{"compound": "tetragonal TiV2", "space_group": "No. 139", "method": "DFT (PBEsol)", "direction-averaged ρλ [10⁻¹⁶ Ω m²]": 5.962, "in-plane ρλ product [10⁻¹⁶ Ω m²]": 5.141, "(ρλ)_c [10⁻¹⁶ Ω m²]": 8.765, "ν_H": 0.386, "v_L (polycrystal) [km s⁻¹]": 5.989, "polycrystalline shear wave velocity [km s⁻¹]": 2.578}